r²SCAN gives Pt7Ag in Fm-3m a ΔHf of -0.02 eV per atom.

BEEF-vdW predicts that SnSbAs2 in R3m has a volume of 28.0 Å^3/atom.

r²SCAN predicts that Sc3PtAu2 in P4/mmm has a ΔHf of -1.03 eV per atom.

LDA predicts that AgPt4Zn3 in I4/mmm (remark: doubtful: it includes the strain energy of another functional's geometry) has a ΔHf of -0.40 eV per atom.

PET-OMAD-S (machine-learned potential) predicts that B3Al4As6P in Imm2 has a θD from the mean sound velocity of 445.1 K.

MACE-MPA-0 (machine-learned potential) gives ordered PtS1.5Se0.25Te0.25 in P3m1 (remark: doubtful: it includes the strain energy of another functional's geometry) a ΔHf of -0.31 eV per atom.

GAM gives Hg2Sn2STe3 in Pmmm a volume of 32.1 Å^3/atom.

GGA-PBEsol gives V3Hf4Ga in Pmmm a ρ_calc of 11.10 g/cm^3, a ⟨dNN⟩ of 2.809 Å, a cell parameter a of 3.363 Å, a unit-cell parameter b of 4.580 Å, a lattice parameter c of 9.095 Å and an average distance from the Hf site to the atoms in its nearest-neighbour shell of 2.989 Å.

HSE06+D3 gives carbon dioxide-III in Cmce (at 0.5 GPa) an effective mass of electrons of 0.70 m₀.

LDA gives GaNF in C2/m a hole effective mass mh* harmonically averaged over directions of 1.735 m₀.

MACE-MPA-0 (machine-learned potential) gives Cd6SSeTe4 in P3m1 a bulk elastic modulus of 36 GPa.

r²SCAN gives Fe7Pb in I4/mmm a DOS within ~0.2 eV of EF of 0.567 states/eV per atom, a spin polarization P close to the Fermi level of -40.60 % and a maximum atom-resolved spin moment of 2.815 Bohr magnetons.

In the lab, unstrained ScCo2Ga (Fm-3m) shows a saturation moment per atom of 0.125 μB (at 4.2 or 5 K). HSE12s gives ScCo2Ga in Cmcm (on the lattice of ScPt2Ga) a total magnetic moment per atom of 0.77 μ_B/atom.

r2SCAN+rVV10 predicts that C10H14O4Pt in P-1 (+1% biaxial strain in the (001) plane, other dimensions held) has an energy relative to the unstrained structure of 0.213 meV per atom and an average in-plane normal stress (+ tensile, − compressive) of 0.305 GPa.

HISS predicts that NbIrCu4 in F-43m has a Hill-averaged shear modulus GH of 91.41 GPa, a Young's modulus (Voigt–Reuss–Hill average) of 240.9 GPa, a C11 of 378.0 GPa, a C12 of 141.1 GPa, a C44 of 76.79 GPa and a νH of 0.318.

r²SCAN gives Cu6Sn2BiSb in P-6m2 (remark: doubtful) a k (589 nm) of 4.534.

MACE-MPA-0 (machine-learned potential) predicts that Ag2CuAl6 in Immm has a bulk elastic modulus of 83 GPa.

r²SCAN predicts that NaBaHgBi in F-43m (+1.5% biaxial strain in the (111) plane) has a calculated lowest direct bandgap of 1.035 eV.

MACE-MPA-0+D3(BJ) (machine-learned potential) gives Pb2Nd2ZnW2O12 in R-3 a C44 of 52.17 GPa, a νH of 0.315, an aggregate compressional wave velocity VP of 4.615 km/s, a transverse acoustic velocity vT in polycrystalline form of 2.399 km/s and a θD from the mean sound velocity of 338.3 K.

r²SCAN gives CoNi3Ge2 in P4mm a volume of 11.9 Å^3/atom.

GGA-PBEsol predicts that MgHfF6 in P-31c (remark: doubtful: two programs disagree under PBEsol) has a ΔHf of -3.67 eV per atom.

SCAN predicts that Co2GaGe in Fm-3m (+0.75% uniaxial strain along [111]) has a total magnetic moment per atom of 0.36 μ_B/atom.

HSE06+D3(BJ) gives Ga5H9 in I4mm a calculated lowest direct bandgap of 3.289 eV and a median ħω of optical transitions of 6.079 eV.

r2SCAN+rVV10 gives SnGe2C in P3m1 a cell parameter a of 3.887 Å, a lattice parameter c of 12.78 Å, a ρ_calc of 5.479 g/cm^3 and a ⟨dNN⟩ of 2.231 Å.

GGA-PBEsol predicts that MnCu3Al2 in Cmmm (at 8 GPa) has a volume of 11.9 Å^3/atom.

r²SCAN predicts that Hg2MgSTe2 in I-4m2 has a calculated band-gap energy of 0.57 eV.

PET-OMat-S (machine-learned potential) gives VHf4S4Se6 in P3m1 (remark: doubtful: it includes the strain energy of another functional's geometry) a ΔHf of -1.23 eV per atom.

TASK gives iron(III) bromide (FeBr3) in R-3 (remark: not the ground state) a total magnetic moment per atom of 1.25 μ_B/atom.

AM05 gives ordered GaSb0.5PAs0.5 in Pmm2 (remark: doubtful: it includes the strain energy of another functional's geometry) a ΔHf of 0.02 eV per atom.

GGA-PBEsol gives Cr4NiGaS8 in F-43m (remark: without LO-TO splitting) a maximum zone-center phonon frequency (no LO-TO splitting) of 411 cm⁻¹.

PBEsol+U gives HgMn3Se3Te in P3m1 (spins ferromagnetic) a maximum atom-resolved spin moment of 4.602 Bohr magnetons.

BEEF-vdW predicts that HfAlN in P4/nmm has a ΔHf of -0.95 eV per atom.